The (010) surface of platinum nickel silicide Pt3NiSi4 in P21/m (7.1 Å slab) was studied in r²SCAN, where its vacuum work function equals 4.77 eV.
Within r²SCAN, the (001) surface of zirconium aluminum nitride Zr2AlN3 in I4/mmm (6.7 Å slab) is found to have a vacuum work function of 2.79 eV.
Within r2SCAN+D3(BJ), the (010) surface of indium antimonide InSb in Pmmn (9.1 Å slab) is found to have a vacuum work function of 4.59 eV. Experimentally, InSb (zinc blende, F-43m) has a work function of 4.77 eV.
The (100) surface of hafnium zirconium titanium nitride HfZrTi2N2 in Cmmm (3.5 Å slab) was studied in GGA-PBEsol, where its vacuum work function equals 3.83 eV.
Within GGA-PBEsol, the (100) surface of niobium tungsten oxide NbWO4 in Cmmm (3.5 Å slab) is found to have a vacuum work function of 5.99 eV.
The (100) surface of zirconium nickel silicide ZrNiSi2 in Pmn21 (7.7 Å slab) was studied in GGA-PBEsol, where its vacuum work function equals 4.07 eV.
epsilon-FeSi-type NiSi(001) (9.0 Å slab) was studied in GGA-PBE, where its vacuum work function equals 4.72 eV. When NiSi (Pnma) is measured, the work function is 4.84 eV.
The (110) surface of HfCd intermetallic in P4/nmm (8.6 Å slab) was studied in GGA-PBE, where its vacuum work function equals 3.69 eV.
A nanosheet of InPN2 in P3m1 (1L nanosheet) was studied in PBE+D3(BJ) (remark: doubtful), where its vacuum work function equals 4.16 eV.
Within GGA-PBEsol, the (10-10) surface of NbW2 intermetallic in P-3m1 (7.8 Å slab) is found to have a vacuum work function of 4.35 eV.
Within revPBE, the (001) surface of tungsten molybdenum silicide W2MoSi6 in Fmmm (13.6 Å slab) is found to have a vacuum work function of 4.35 eV.
Al4C2Si(11-20) in R-3m (8.9 Å slab) was studied in vdW-DF-cx, where its vacuum work function equals 4.01 eV.
The (001) surface of MgAg2 intermetallic in Cmcm (11.9 Å slab) was studied in GGA-PBE (remark: doubtful: the k-mesh, or the interpolation on it, may be too coarse), where its vacuum work function equals 4.28 eV.
The (110) surface of TaNbRu2 in P4/mmm (10.7 Å film) was studied in r2SCAN+rVV10, where its vacuum work function equals 4.70 eV.
Within r²SCAN, the (0001) surface of ThCd3 intermetallic in P63/mmc (7.3 Å slab) is found to have a vacuum work function of 3.64 eV.
Within GGA-PBE, the (001) surface of tantalum phosphide TaP4 in C2/c (11.1 Å slab) is found to have a vacuum work function of 5.09 eV.